| compound | symmetry | case | theory | remark | isotropic hyperfine constant a_iso of vanadium-51 [MHz] | dipolar ⁵¹V hyperfine coupling T (A∥ = a_iso + 2T) [MHz] |
|---|---|---|---|---|---|---|
| orthorhombic disilicon dinitride oxide | Cmc21 | vanadium-on-silicon substitution, charge -1, spin 1, about C1 symmetry, nucleus: V with 1 O at 1.81 Å and 3 N at 1.92 to 1.95 Å, part of the defect and with the most spin | DD-PBE0 on HSE06 geometries | transition-metal guests' couplings missed their lab check; the orbital term is left out, and may be large | -103 | -28.2 |
| 4H-silicon carbide | P63mc | sulfur-on-carbon substitution paired with a vanadium-on-silicon substitution, 4H polytype, charge +2, spin 1/2, on the quasi-cubic site of C and the quasi-cubic site of Si, about Cs symmetry, nucleus: V with 4 C at 1.88 to 2.33 Å, 1 S at 2.38 Å and 1 Si at 2.61 Å, part of the defect and with the most spin | PBEsol on HSE06 geometries | transition-metal guests' couplings missed their lab check; the orbital term is left out, and may be large | -96.1 | -74.5 |
| α-alumina | - | vanadium-on-aluminum substitution, charge 0, spin 1, about C3 symmetry, nucleus: V with 6 O at 1.94 to 2.03 Å, part of the defect and with the most spin | DD-PBE0 on HSE06 geometries | transition-metal guests' couplings missed their lab check; the orbital term is left out, and may be large | -133 | -34.3 |